First-principles data

amorphous Si52H48 (2.115 g/cc) by r2SCAN+rVV10 (remark: a learned potential made the glass) => pressure (p) 8.8 GPa
amorphous Si91C9 (at.%, 2.411 g/cc) by r2SCAN+rVV10 (remark: a learned potential made the glass) => pressure (p) -0.1 GPa